DFT results

Cu₆BaAs₂ (space group No. 123), substitutional Ge on the As site, 25% Ge
functional: PBEsol+D3(BJ)
average DOS within approximately ±0.4 eV of the Fermi level: 0.343 states/eV per atom

β-ferrous sulphate, substitutional Ga on the Fe site, 1 in 8
functional: DFT-r2SCAN
net magnetic moment of the simulation cell (spin only): 27 μB
maximum atom-resolved spin moment: 3.464 μB

Rh2InP (space group Pmmn), neutral Rh-on-In antisite, 32-atom cell
functional: DFT-r2SCAN
mean radial displacement of the defect's first coordination shell (positive outward): -0.007 Å
largest atomic shift in the host crystal: 0.128 Å

Co₄Fe₃ (space group No. 139), neutral Co-on-Fe antisite (site 1 of 2), 35-atom cell
functional: MS-B86bl
average DOS within approximately ±0.4 eV of the Fermi level: 0.554 states/eV per atom
spin polarization ratio near the Fermi energy: -48.57 %
net magnetic moment of the simulation cell (spin only): 78.3 μB
maximum atom-resolved spin moment: 2.910 μB

SnInNi₆ (space group No. 187)
functional: DFT-r2SCAN
ΔE_f: -0.1 eV per atom

NiRu₄Si₅ (space group No. 12), (100) surface plane, 5.9 Å film
functional: DFT-r2SCAN
E_vac − E_F: 4.7 eV

RaSnF6 (space group R-3), neutral F vacancy, 24-atom cell
functional: EV93
net magnetic moment of the simulation cell (spin only): 1.002 μB
maximum atom-resolved spin moment: 0.410 μB

NiRu₅ (space group No. 155), (10-10) surface plane, 4.0 Å film
functional: DFT-HSE06
average DOS within approximately ±0.2 eV of the Fermi level: 0.720 states/eV per atom

CrRu5Si4 (space group P4/mmm), (110) surface, 8.2 Å film
functional: DFT-r2SCAN
remark: not the ground state
calculated VBM–CBM gap: 0.0 eV

Fe₂ScBa₃O₉ (space group No. 164), neutral missing Fe atom, 30-atom cell, from the pure elements
functional: DFT-r2SCAN
energy of formation: 8.1 eV

WTa₂ZrC₄ (space group No. 119), (100) surface plane, 8.9 Å film
functional: DFT-HSE06
calculated VBM–CBM gap: 0.0 eV

Ag₃CuGe₄P₄S₄ (space group No. 160)
functional: PET-MAD-S 1.6 (machine-learned potential)
G_Hill: 29.55 GPa
Hill-averaged Young's modulus: 77.44 GPa
elastic constant C11: 99.38 GPa
elastic constant C12: 42.79 GPa
elastic constant C13: 46.20 GPa
elastic constant C33: 157.8 GPa

PdMnNb₂ (space group No. 123), (110) surface plane, 4.1 Å film
functional: DFT-PBEsol
average DOS within approximately ±0.2 eV of the Fermi level: 1.088 states/eV per atom

La₅CS₄, slab model of the (110) surface, about 13 Å thick ({210} on the underlying cubic axes)
functional: DFT-PBEsol
unit-cell parameter a: 5.768 Å
b-axis lattice constant: 12.85 Å
mean nearest-neighbour distance: 2.729 Å
out-of-plane distance between the outermost atoms: 11.49 Å

TiHf₃C₂N₂ (space group No. 123), neutral missing C atom (next to 6 Hf), 32-atom cell
functional: DFT-r2SCAN
mean radial displacement of the defect's first coordination shell (positive outward): 0.060 Å
largest atomic shift in the host crystal: 0.061 Å

Ga₅InN₃PAs₂ (space group No. 8)
functional: DFT-PBEsol
average DOS within approximately ±0.4 eV of the Fermi level: 0.149 states/eV per atom
enthalpy of mixing ΔH_mix from the P31m end members In₆N₃PAs₂ and Ga₆N₃PAs₂: 61.91 meV per atom

Al₄Au₇PtHf₄ (space group No. 216), far pair
functional: vdW-DF-cx
average DOS within approximately ±0.4 eV of the Fermi level: 0.314 states/eV per atom

Cd₂Si₂PAs₃ (space group No. 5), substitutional Ge on the P site, 1 in 4
functional: TASK
net magnetic moment of the simulation cell (spin only): 0.999 μB
maximum atom-resolved spin moment: 0.280 μB

Ag4Hg2SiGeS2Te6 (space group Cm)
functional: DFT-r2SCAN
ΔE_f: -0.2 eV per atom

Y2CuZnAs2O2 (space group P-4m2)
functional: DFT-r2SCAN
unit-cell parameter a: 3.864 Å
c: 9.001 Å

AgPt₄ (space group No. 166), (10-11) surface plane, 9.5 Å film
functional: DFT-r2SCAN
specific surface energy: 1.8 J/m2

Al₅Ni₂Rh₂Ir (space group No. 160), substitutional Si on the Al site (next to 1 Ir, 1 Ni and 6 Rh), 5% Si
functional: DFT-r2SCAN
unit-cell parameter a: 4.155 Å
c: 25.52 Å
average distance from the impurity site to the 8 nearest atoms: 2.494 Å
volumetric strain based on volume per atom: -0.328 %

V3SiC (space group Cmcm), P substituting for C, 1 in 6
functional: r2SCAN+D3(BJ)-ATM
average DOS within approximately ±0.4 eV of the Fermi level: 0.617 states/eV per atom

CuRu₂Sc₃ (space group No. 123), (110) surface plane, 9.1 Å film
functional: DFT-r2SCAN
specific surface energy: 1.9 J/m2

MnTlSbI₆ (space group No. 149)
functional: SevenNet-0 (machine-learned potential)
G_Hill: 4.00 GPa
Hill-averaged Young's modulus: 10.85 GPa
elastic constant C11: 22.38 GPa
elastic constant C12: 12.64 GPa
elastic constant C13: 9.19 GPa
elastic constant C33: 12.56 GPa

Sn₃Pd₁₂Cr (space group No. 123), neutral Sn-on-Pd antisite (site 3 of 5), 32-atom cell, from the pure elements
functional: DFT-r2SCAN
energy of formation: 1.2 eV

ordered Sn₀.₀₆₂₅Si₀.₄₃₇₅Ge₀.₅ (space group No. 38), neutral missing Si atom (site 3 of 4), 48-atom cell, from the pure elements
functional: DFT-PBEsol
remark: doubtful: it relaxed to a cell whose proportions differ from the given one's by over 8%
energy of formation: 2.6 eV

RuSrSi₃ (space group No. 107), substitutional Al on the Si site (4-fold site), 1 in 27
functional: rMS-RPBEl
average DOS within approximately ±0.4 eV of the Fermi level: 0.488 states/eV per atom

ordered Hf₁.₅Zr₀.₅Rh (space group No. 99), substitutional W on the Zr site, 1 in 4
functional: rMS-RPBEl
remark: doubtful: it includes the strain energy of another functional's geometry
substitution energy: 1.1 eV

FeSr₂BaO₅, slab model of the (010) surface, about 12 Å thick (on the ordered crystal's own axes), with S for the outermost O
functional: vdW-DF-cx
remark: doubtful
E_vac − E_F: 3.3 eV

CaAsP (space group No. 6)
functional: DFT-r2SCAN
isotropic Poisson ratio (VRH): 0.243
polycrystalline P-wave velocity: 5.148 km s⁻¹
v_t (polycrystal): 2.998 km s⁻¹
Debye temperature (elastic): 354.5 K

Al₃NiLuLa₂Ge₂ (space group No. 38)
functional: DFT-r2SCAN
mean La–neighbor distance (11 nearest neighbors): 3.257 Å